| crystal | symmetry | method | conduction-band effective mass [m_e] |
|---|---|---|---|
| rhombohedral chromium trifluoride (CrF₃) | R3̄c | r²SCAN+U | 1.80 |
| triclinic MgFeC₂O₆ | P1̄ | r²SCAN+U | 7.30 |
| In2GaPuBr6 | R3 | r²SCAN+rVV10 | 24.00 |
| orthorhombic dicalcium plumbide (Ca₂Pb) | Pnma | r2SCAN | 0.31 |
| monoclinic ZrSc₂Rb₂S₆ | C2/m | r²SCAN+rVV10 | 0.81 |
| monoclinic ordered Rb₁.₅Na₀.₅AgBi | Pm | r²SCAN+rVV10 | 0.22 |
| cubic CrCu₆O₈ | Pm3̄ | r²SCAN+U | 1.40 |
| BaCuTiSe3 | Cmcm | r2SCAN | 0.98 |